Computed values

At the r2SCAN+rVV10 level, As29Ge22Sb10Te39 glass (remark: a learned potential made the glass) shows a constant-volume specific heat (harmonic approximation, 100 K) of 0.188 J/(g K), a constant-volume specific heat (harmonic approximation, 150 K) of 0.217 J/(g K), a constant-volume specific heat (harmonic approximation, 200 K) of 0.230 J/(g K), a constant-volume specific heat (harmonic approximation, 250 K) of 0.237 J/(g K), a constant-volume specific heat (harmonic approximation, 300 K) of 0.241 J/(g K) and a constant-volume specific heat (harmonic approximation, 400 K) of 0.245 J/(g K).
According to r2SCAN+rVV10, amorphous C53Si47 at 2.406 g/cm³ (remark: a learned potential made the glass; the glass is under strong stress) has a constant-volume specific heat (harmonic approximation, 100 K) of 0.183 J/(g K), a constant-volume specific heat (harmonic approximation, 150 K) of 0.364 J/(g K), a constant-volume specific heat (harmonic approximation, 200 K) of 0.531 J/(g K), a constant-volume specific heat (harmonic approximation, 250 K) of 0.671 J/(g K), a constant-volume specific heat (harmonic approximation, 300 K) of 0.783 J/(g K) and a constant-volume specific heat (harmonic approximation, 400 K) of 0.939 J/(g K).
At the r2SCAN+rVV10 level, As19Ge20S24Se37 glass (remark: a learned potential made the glass) shows a constant-volume specific heat (harmonic approximation, 500 K) of 0.369 J/(g K) and a constant-volume specific heat (harmonic approximation, 600 K) of 0.372 J/(g K).
At the r2SCAN+rVV10 level, Sn0.57In0.43O1.785 glass (remark: a learned potential made the glass) shows a constant-volume specific heat (harmonic approximation, 500 K) of 0.429 J/(g K) and a constant-volume specific heat (harmonic approximation, 600 K) of 0.442 J/(g K).
At the r2SCAN level, non-crystalline B34Ni50Ta6W10 (remark: a learned potential made the glass) shows a constant-volume specific heat (harmonic approximation, 100 K) of 0.163 J/(g K), a constant-volume specific heat (harmonic approximation, 150 K) of 0.229 J/(g K), a constant-volume specific heat (harmonic approximation, 200 K) of 0.274 J/(g K), a constant-volume specific heat (harmonic approximation, 250 K) of 0.306 J/(g K), a constant-volume specific heat (harmonic approximation, 300 K) of 0.327 J/(g K) and a constant-volume specific heat (harmonic approximation, 400 K) of 0.354 J/(g K).
At the r2SCAN+rVV10 level, Bi0.5Pb0.36Zr0.14O1.39 glass (remark: a learned potential made the glass; the cells have voids) shows a constant-volume specific heat (harmonic approximation, 100 K) of 0.133 J/(g K), a constant-volume specific heat (harmonic approximation, 150 K) of 0.174 J/(g K), a constant-volume specific heat (harmonic approximation, 200 K) of 0.203 J/(g K), a constant-volume specific heat (harmonic approximation, 250 K) of 0.222 J/(g K), a constant-volume specific heat (harmonic approximation, 300 K) of 0.236 J/(g K) and a constant-volume specific heat (harmonic approximation, 400 K) of 0.252 J/(g K).
According to r2SCAN+rVV10, amorphous Si66Zr19La15 oxynitride with 35% N (remark: a learned potential made the glass) has a constant-volume specific heat (harmonic approximation, 100 K) of 0.187 J/(g K), a constant-volume specific heat (harmonic approximation, 150 K) of 0.293 J/(g K), a constant-volume specific heat (harmonic approximation, 200 K) of 0.383 J/(g K), a constant-volume specific heat (harmonic approximation, 250 K) of 0.457 J/(g K), a constant-volume specific heat (harmonic approximation, 300 K) of 0.517 J/(g K) and a constant-volume specific heat (harmonic approximation, 400 K) of 0.604 J/(g K).
According to r2SCAN+rVV10, Si0.78B0.22OxNy glass (N/(N+O) = 0.16) (remark: a learned potential made the glass) has a constant-volume specific heat (harmonic approximation, 100 K) of 0.248 J/(g K), a constant-volume specific heat (harmonic approximation, 150 K) of 0.402 J/(g K), a constant-volume specific heat (harmonic approximation, 200 K) of 0.535 J/(g K), a constant-volume specific heat (harmonic approximation, 250 K) of 0.650 J/(g K), a constant-volume specific heat (harmonic approximation, 300 K) of 0.749 J/(g K) and a constant-volume specific heat (harmonic approximation, 400 K) of 0.902 J/(g K).
According to r2SCAN+rVV10, N0.519Si0.434H0.047 glass (mass density 2.8 g cm⁻³) (remark: a learned potential made the glass) has a constant-volume specific heat (harmonic approximation, 500 K) of 0.986 J/(g K) and a constant-volume specific heat (harmonic approximation, 600 K) of 1.06 J/(g K).
According to r2SCAN+rVV10, Zn0.56Ge0.3W0.14O1.58 glass (remark: a learned potential made the glass) has a constant-volume specific heat (harmonic approximation, 500 K) of 0.520 J/(g K) and a constant-volume specific heat (harmonic approximation, 600 K) of 0.539 J/(g K).
According to r2SCAN, non-crystalline B26Fe64Ni10 (remark: a learned potential made the glass) has a constant-volume specific heat (harmonic approximation, 500 K) of 0.524 J/(g K) and a constant-volume specific heat (harmonic approximation, 600 K) of 0.535 J/(g K).
According to r2SCAN+rVV10, Ge26Se37Si18Te19 glass (remark: a learned potential made the glass) has a constant-volume specific heat (harmonic approximation, 100 K) of 0.209 J/(g K), a constant-volume specific heat (harmonic approximation, 150 K) of 0.251 J/(g K), a constant-volume specific heat (harmonic approximation, 200 K) of 0.275 J/(g K), a constant-volume specific heat (harmonic approximation, 250 K) of 0.289 J/(g K), a constant-volume specific heat (harmonic approximation, 300 K) of 0.298 J/(g K) and a constant-volume specific heat (harmonic approximation, 400 K) of 0.308 J/(g K).
According to r2SCAN+rVV10, Zr0.77Y0.23O1.885 glass (remark: a learned potential made the glass) has a constant-volume specific heat (harmonic approximation, 100 K) of 0.180 J/(g K), a constant-volume specific heat (harmonic approximation, 150 K) of 0.282 J/(g K), a constant-volume specific heat (harmonic approximation, 200 K) of 0.360 J/(g K), a constant-volume specific heat (harmonic approximation, 250 K) of 0.417 J/(g K), a constant-volume specific heat (harmonic approximation, 300 K) of 0.458 J/(g K) and a constant-volume specific heat (harmonic approximation, 400 K) of 0.508 J/(g K).
According to r2SCAN, non-crystalline Mo0.6W0.4 (remark: a learned potential made the glass; some cells are partly ordered) has a constant-volume specific heat (harmonic approximation, 100 K) of 0.127 J/(g K), a constant-volume specific heat (harmonic approximation, 150 K) of 0.157 J/(g K), a constant-volume specific heat (harmonic approximation, 200 K) of 0.170 J/(g K), a constant-volume specific heat (harmonic approximation, 250 K) of 0.177 J/(g K), a constant-volume specific heat (harmonic approximation, 300 K) of 0.181 J/(g K) and a constant-volume specific heat (harmonic approximation, 400 K) of 0.185 J/(g K).
At the r2SCAN+rVV10 level, amorphous Si at 2.285 g/cm³ (remark: a learned potential made the glass) shows a constant-volume specific heat (harmonic approximation, 500 K) of 0.821 J/(g K) and a constant-volume specific heat (harmonic approximation, 600 K) of 0.840 J/(g K).
According to r2SCAN+rVV10, Hf0.78La0.22OxNy glass (N/(N+O) = 0.44) (remark: a learned potential made the glass) has a constant-volume specific heat (harmonic approximation, 500 K) of 0.297 J/(g K) and a constant-volume specific heat (harmonic approximation, 600 K) of 0.306 J/(g K).
At the r2SCAN+rVV10 level, Ge17Sb30Se19Te34 glass (remark: a learned potential made the glass) shows a constant-volume specific heat (harmonic approximation, 500 K) of 0.230 J/(g K) and a constant-volume specific heat (harmonic approximation, 600 K) of 0.231 J/(g K).
According to r2SCAN+rVV10, amorphous Zn69Ga19Sn12 oxide (remark: a learned potential made the glass) has a constant-volume specific heat (harmonic approximation, 500 K) of 0.545 J/(g K) and a constant-volume specific heat (harmonic approximation, 600 K) of 0.561 J/(g K).
According to r2SCAN+rVV10, amorphous Hf60La27Si13 oxide (remark: a learned potential made the glass) has a constant-volume specific heat (harmonic approximation, 500 K) of 0.356 J/(g K) and a constant-volume specific heat (harmonic approximation, 600 K) of 0.368 J/(g K).
At the r2SCAN+rVV10 level, Ti0.78Hf0.22O2 glass (remark: a learned potential made the glass) shows a constant-volume specific heat (harmonic approximation, 100 K) of 0.182 J/(g K), a constant-volume specific heat (harmonic approximation, 150 K) of 0.295 J/(g K), a constant-volume specific heat (harmonic approximation, 200 K) of 0.385 J/(g K), a constant-volume specific heat (harmonic approximation, 250 K) of 0.453 J/(g K), a constant-volume specific heat (harmonic approximation, 300 K) of 0.504 J/(g K) and a constant-volume specific heat (harmonic approximation, 400 K) of 0.569 J/(g K).
At the r2SCAN+rVV10 level, In0.75Sn0.15Ga0.1O1.575 glass (remark: a learned potential made the glass) shows a constant-volume specific heat (harmonic approximation, 500 K) of 0.428 J/(g K) and a constant-volume specific heat (harmonic approximation, 600 K) of 0.440 J/(g K).
According to r2SCAN+rVV10, amorphous Si74Mg18La8 oxynitride with 27% N (remark: a learned potential made the glass) has a constant-volume specific heat (harmonic approximation, 100 K) of 0.220 J/(g K), a constant-volume specific heat (harmonic approximation, 150 K) of 0.358 J/(g K), a constant-volume specific heat (harmonic approximation, 200 K) of 0.475 J/(g K), a constant-volume specific heat (harmonic approximation, 250 K) of 0.573 J/(g K), a constant-volume specific heat (harmonic approximation, 300 K) of 0.653 J/(g K) and a constant-volume specific heat (harmonic approximation, 400 K) of 0.772 J/(g K).
According to r2SCAN+rVV10, La0.59Si0.3Al0.11O1.65 glass (remark: a learned potential made the glass) has a constant-volume specific heat (harmonic approximation, 500 K) of 0.482 J/(g K) and a constant-volume specific heat (harmonic approximation, 600 K) of 0.500 J/(g K).
According to r2SCAN+rVV10, Zr0.57Mg0.29La0.14O1.64 glass (remark: a learned potential made the glass) has a constant-volume specific heat (harmonic approximation, 500 K) of 0.566 J/(g K) and a constant-volume specific heat (harmonic approximation, 600 K) of 0.584 J/(g K).
At the r2SCAN level, non-crystalline Ag0.2B22Fe75.8Nb2 (remark: a learned potential made the glass) shows a constant-volume specific heat (harmonic approximation, 500 K) of 0.502 J/(g K) and a constant-volume specific heat (harmonic approximation, 600 K) of 0.511 J/(g K).
At the r2SCAN level, non-crystalline B26Co59Fe15 (remark: a learned potential made the glass) shows a constant-volume specific heat (harmonic approximation, 100 K) of 0.222 J/(g K), a constant-volume specific heat (harmonic approximation, 150 K) of 0.323 J/(g K), a constant-volume specific heat (harmonic approximation, 200 K) of 0.386 J/(g K), a constant-volume specific heat (harmonic approximation, 250 K) of 0.428 J/(g K), a constant-volume specific heat (harmonic approximation, 300 K) of 0.456 J/(g K) and a constant-volume specific heat (harmonic approximation, 400 K) of 0.489 J/(g K).
According to r2SCAN+rVV10, Al0.58Sc0.22Si0.2O1.6 glass (remark: a learned potential made the glass) has a constant-volume specific heat (harmonic approximation, 100 K) of 0.236 J/(g K), a constant-volume specific heat (harmonic approximation, 150 K) of 0.400 J/(g K), a constant-volume specific heat (harmonic approximation, 200 K) of 0.541 J/(g K), a constant-volume specific heat (harmonic approximation, 250 K) of 0.655 J/(g K), a constant-volume specific heat (harmonic approximation, 300 K) of 0.745 J/(g K) and a constant-volume specific heat (harmonic approximation, 400 K) of 0.872 J/(g K).
According to r2SCAN+rVV10, In0.54Zn0.34Si0.06Sn0.06O1.39 glass (remark: a learned potential made the glass) has a constant-volume specific heat (harmonic approximation, 500 K) of 0.468 J/(g K) and a constant-volume specific heat (harmonic approximation, 600 K) of 0.481 J/(g K).
According to r2SCAN, non-crystalline Co21Fe59Ga7Zr13 (remark: a learned potential made the glass) has a constant-volume specific heat (harmonic approximation, 500 K) of 0.391 J/(g K) and a constant-volume specific heat (harmonic approximation, 600 K) of 0.394 J/(g K).
According to r2SCAN, non-crystalline Zr0.8Ti0.2 (remark: a learned potential made the glass) has a constant-volume specific heat (harmonic approximation, 100 K) of 0.218 J/(g K), a constant-volume specific heat (harmonic approximation, 150 K) of 0.259 J/(g K), a constant-volume specific heat (harmonic approximation, 200 K) of 0.276 J/(g K), a constant-volume specific heat (harmonic approximation, 250 K) of 0.285 J/(g K), a constant-volume specific heat (harmonic approximation, 300 K) of 0.290 J/(g K) and a constant-volume specific heat (harmonic approximation, 400 K) of 0.295 J/(g K).
According to r2SCAN+rVV10, Ge14Se8Te78 glass (remark: a learned potential made the glass) has a constant-volume specific heat (harmonic approximation, 500 K) of 0.213 J/(g K) and a constant-volume specific heat (harmonic approximation, 600 K) of 0.213 J/(g K).
At the r2SCAN+rVV10 level, Sn0.45Zn0.4W0.15O1.75 glass (remark: a learned potential made the glass) shows a constant-volume specific heat (harmonic approximation, 500 K) of 0.453 J/(g K) and a constant-volume specific heat (harmonic approximation, 600 K) of 0.468 J/(g K).